[MS0] NiRh3 (P63/mmc, no. 194), 8 GPa: net magnetic moment = 0.65 μB/atom
[BLYP] Co2Ga2HfMg2Zr (P-4m2, no. 115), cell parameters taken from Mg2HfZrRh2Ga2: net magnetic moment = 0.21 μB/atom
[BEEF-vdW] CoTi (Pm-3m, no. 221) (remark: doubtful): net magnetic moment = 0.44 μB/atom
[optPBE-vdW] Br4Mo (C2/m, no. 12), -0.8% [001] uniaxial strain: net magnetic moment = 0.19 μB/atom
[r²SCAN] B4CoFe7 (Amm2, no. 38), 12 GPa: net magnetic moment = 1.37 μB/atom
[HSE06] MnTe2 (P63mc), on the lattice of TiTe2: net magnetic moment = 1.04 μB/atom
[r²SCAN] AlPu3 (P4mm, no. 99), (001) in-plane biaxial strain of +3.6%, no out-of-plane cell relaxation: net magnetic moment = 0.00 μB/atom
[AK13] C12H10CuN12 (P-1, no. 2), +1.5% biaxial strain parallel to (001): net magnetic moment = 0.03 μB/atom